Computed values

r2SCAN+D3(BJ) gives Ca2Pb3Sn3 in P-4m2, no. 115 (remark: doubtful: it includes the strain energy of another functional's geometry) a formation energy from the elements of -0.41 eV/atom.